[GGA-PBEsol] WTeO6 (space group Pmma, no. 51): density = 6.219 g/cm³, mean distance to the nearest neighbour = 1.894 Å, lattice constant a = 5.358 Å, lattice constant b = 3.791 Å, lattice constant c = 10.71 Å, mean distance from the Te site to its 6 nearest neighbours = 1.896 Å